Computed values

Crystal & Symmetry & Case & Theory & Filled surface states above valence top [eV] & Tensile surface stress averaged over directions [N/m] \\
\hline
rhombohedral Ba$_{3}$YScS$_{6}$ & No. 167 & (12$\bar{3}$2)-oriented surface, top layer YS (out of Y$_{2}$S$_{3}$), then S & r2SCAN+rVV10 & 0.24 & 0.5 \\
columbite-type calcium metaniobate & - & (010)-oriented surface, top layer 2 O, then 2 O and 2 O & r²SCAN & 0.19 & 0.8 \\
pyroxene CaZnGe$_{2}$O$_{6}$ & - & (110)-oriented surface, top layer O, then ZnO & r²SCAN & 0.18 & 1.3 \\
trigonal Sr$_{3}$HfTi$_{2}$O$_{9}$ & No. 164 & (10$\bar{1}$2)-oriented surface, top layer a half layer of O, then Sr$_{3}$HfTi$_{2}$O$_{3}$ & r²SCAN & 0.12 & 1.2 \\